formula & case & theory & remark & mean ICOHP of the intact back bonds to Ge, Si before the modification (surface Si bonded to 2 F of the added atoms) [eV] & mean ICOHP of the intact back bonds to Ge, Si after the modification (surface Si bonded to 2 F of the added atoms) [eV] \\
\hline
initially bare Si0.5Ge0.5(100), with buckled dimers (p(2×2)), after adsorbing 8.2 F per nm² & 1.23 nm^2 surface supercell & r2SCAN+rVV10 & a rebuilt layer, which a real surface needn't reach; from a provisional projection; one random arrangement of the alloy & -5.50 & -5.68 \\